DFT results

[r2SCAN+rVV10] SiMeCl3 adsorbed on bare monoclinic HfO2(-111), 0.76 intact molecules per nm² (remark: at best metastable, as a reacted form is lower in r2SCAN+rVV10): total Bader charge summed over the adsorbate atoms, net of nuclear charge = 0.08 e, adsorption-induced vacuum level shift = 0.76 eV
[DD-PBE0 on HSE06 geometries] alpha-Al2O3 (R-3c), C on Al's site next to Hf on Al's site, charge +1, spin 1/2, about C3 symmetry (remark: this charge is never the stable one): spin population summed over all Al atoms = 0.04 electrons, spin population summed over all C atoms = 0.69 electrons, spin population summed over all Hf atoms = 0.00 electrons, spin population summed over all O atoms = 0.27 electrons